Crystal; System; Theory; Remark; Effective activation energy of defect diffusion, charge state +1, 100 to 400 °C [eV]; lg(D_0 / cm² s⁻¹), charge state +1, Arrhenius fit over 100–400 °C
hydrogen interstitial defect in amorphous In-Ga-Zn oxide of metal composition In:Ga:Zn = 5:1:6; number of atoms: 162, sample index: 6; r²SCAN + transition-state theory; "a learned potential made the glass; the activation energy is too high, to judge by measurements"; 0.86; -2.3